Calculated properties

## Cs4PaU3S12 (Im-3m)
r2SCAN+rVV10 results
electrons per atom (filled shells, U 5f): 2.8
band centre from the valence band top (filled shells, U 5f): -1.06 eV
electrons per atom (filled shells, S 3p): 4.5
band centre from the valence band top (filled shells, S 3p): -1.93 eV

## SnCa2S4 (Ama2)
r2SCAN+rVV10 results
mean electron mass: 0.83 electron masses

## K2Tl2SnBr6 (C2/m)
r2SCAN+rVV10 results
field gradient Vzz (Sn): 0.62 ×10²¹ V/m²
field gradient's asymmetry (Sn): 0.39

## NbRhAl (P63/mmc)
DFT-r2SCAN results
field gradient Vzz (Nb): 5.25 ×10²¹ V/m²
field gradient's asymmetry (Nb): 0.00
quadrupole coupling size (Nb): 40.6 MHz
highest NQR line (Nb): 6.77 MHz
field gradient Vzz (Rh): 2.75 ×10²¹ V/m²
field gradient's asymmetry (Rh): 0.00

## Ga2PtI6Cl2 (C2/m)
r2SCAN+rVV10 results
energy above hull: 16 meV/atom
cohesive energy: 2.77 eV/atom
density: 4.89 g/cm³
formation energy with spin-orbit coupling: -0.610 eV/atom

## CuZr4Mg (P4/mmm)
DFT-r2SCAN results
shear modulus: 37.4 GPa
Young's modulus: 97.4 GPa
Poisson ratio: 0.30
density: 5.89 g/cm³
hydrostatic bulk modulus: 81.3 GPa
universal anisotropy index: 1.7

## CrCuTl2Br6 (Fm-3m)
r2SCAN+U+rVV10 shifted to the HSE06 gap results
refractive index at long wavelengths: 2.59
electronic permittivity: 6.71
refractive index at 589 nm: 5.44
onset of direct absorption at 1 per μm: 2.03 eV
theoretical onset above band gap: 0.47 eV
onset of direct absorption at 10 per μm: 2.05 eV

## Zr2Pt2Ge (P4/mbm)
DFT-r2SCAN results
elastic constant (C11): 187 GPa
elastic constant (C12): 157 GPa
elastic constant (C13): 138 GPa
elastic constant (C33): 224 GPa
elastic constant (C44): 59.5 GPa
elastic constant (C66): 64.0 GPa

## C18H10F8 (P-1)
r2SCAN+SOC results
valence spin splitting: 0.00 meV
valence spin splitting coefficient α: 0.00 eV Å
conduction spin splitting: 0.00 meV
conduction spin splitting coefficient α: 0.00 eV Å

## Mn4CrS8 (R-3m)
DFT-r2SCAN results
states at the Fermi level: 0.31 per eV per atom

## Zr2CuLi3S6 (C2/m)
DFT-r2SCAN results
energy of formation: -1.50 eV per atom

## Cs2H3AsSeO8 (P-1)
DFT-r2SCAN results
electrons per atom (filled shells, Cs 5p): 6.0
band centre from the valence band top (filled shells, Cs 5p): -5.27 eV
electrons per atom (filled shells, H 1s): 0.4
band centre from the valence band top (filled shells, H 1s): -6.63 eV
electrons per atom (filled shells, As 4s): 0.6
band centre from the valence band top (filled shells, As 4s): -8.48 eV

## InZnPS (R3m)
DFT-r2SCAN results
shear modulus: 32.5 GPa
Young's modulus: 84.2 GPa
Poisson ratio: 0.30
density: 4.40 g/cm³
hydrostatic bulk modulus: 69.1 GPa
universal anisotropy index: 0.73

## CuPt4Ba2As3 (P-4m2)
DFT-r2SCAN results
plasma frequency: 3.95 eV
rms Fermi velocity: 5.17 ×10⁵ m/s
resistivity times mean free path: 16.9 ×10⁻¹⁶ Ω m²
lowest plasma frequency: 3.10 eV
highest plasma frequency: 4.31 eV
resistivity times mean free path along best axis: 14.0 ×10⁻¹⁶ Ω m²

## Sn4GaPd3Ba2 (P-4m2)
DFT-r2SCAN results
permittivity at 633 nm (ε1): -10
permittivity at 633 nm (ε2): 13

## GaZn3Y2 (Pmm2)
DFT-r2SCAN results
volume: 20.0 Å³ per atom

## ZnNiLa2C (P4/mmm)
DFT-r2SCAN results
permittivity at 633 nm (ε1): -3.5
permittivity at 633 nm (ε2): 15

## Ca2Cu3GaGe4 (P-4m2)
DFT-r2SCAN results
volume: 17.7 Å³ per atom

## IrK2Cl4F2 (C2/m)
DFT-r2SCAN results
electron mass (along a): 3.6 m_e
electron mass (along b): 5.2 m_e

## SnFe2Ba3O9 (P-3m1)
r2SCAN+U results
electrons per atom (filled shells, Sn 5p): 0.9
band centre from the Fermi level (filled shells, Sn 5p): -4.06 eV
electrons per atom (filled shells, O 2p): 5.2
band centre from the Fermi level (filled shells, O 2p): -1.92 eV

## RbCs2I3 (P-3m1)
r2SCAN+rVV10 results
energy of formation: -1.74 eV per atom

## Ti3W (Fm-3m)
DFT-r2SCAN results
reflectance (450 nm): 47 %
reflectance (550 nm): 46 %
reflectance (633 nm): 47 %
reflectance (650 nm): 48 %

## GaPt2Mg2 (C2/c)
DFT-r2SCAN results
colour CIELAB (L*): 79
colour CIELAB (a*): -2
colour CIELAB (b*): 7
colour CIELAB (C*): 7

## Hg3PuSe2Cl6 (C2/m)
r2SCAN+rVV10 shifted to the HSE06 gap results
refractive index at 589 nm (nearly perpendicular to the ab plane): 2.16
refractive index at 589 nm (at 8° from b): 2.39
refractive index at 589 nm (at 4° from a): 2.52

## CoPdGe4 (R-3m)
DFT-r2SCAN results
absorption of a small sphere in water (400 to 700 nm): 13 μm²/μm³
absorption of a small sphere in water (700 to 1350 nm): 4.7 μm²/μm³

## Tl2SeBr4Cl2 (I4/mmm)
r2SCAN+rVV10 results
volume: 28.8 Å³ per atom

## rocksalt BaTe (Fm-3m)
r2SCAN+rVV10 results
gap slope with pressure: -60.0 meV/GPa
theoretical gap slope with log volume: 1.94 eV
theoretical least direct gap slope with log volume: 2.03 eV
hydrostatic bulk modulus: 32.4 GPa
measured: bulk modulus 35.8 GPa

## HfY4As5 (I4/m)
DFT-r2SCAN results
interband ε2 (3 eV): 11
interband ε2 (5 eV): 9.0

## GaFeMn2N (C2/m)
DFT-r2SCAN results
remark: metallic, and in good metals electrons carry most of the heat
bulk over shear modulus: 1.62
longitudinal sound speed: 5.81 km/s
transverse sound speed: 3.38 km/s
mean sound speed: 3.75 km/s
Debye temperature: 488 K
minimum lattice thermal conductivity: 1.3 W/(m K)

## K3Na3MnCl8 (R-3m)
r2SCAN+U+rVV10 results
magnetisation: 0.15 T

## Sr2Pt6Ge3 (P-62m)
DFT-r2SCAN results
mean Bader basin volume (Sr): 16.7 Å³
mean Bader basin volume (Pt): 22.1 Å³
mean Bader basin volume (Ge): 15.4 Å³

## Cs4Pb3F10 (I4/mmm)
DFT-r2SCAN results
energy above hull: 11 meV/atom
cohesive energy: 3.89 eV/atom
density: 5.59 g/cm³
formation energy with spin-orbit coupling: -2.652 eV/atom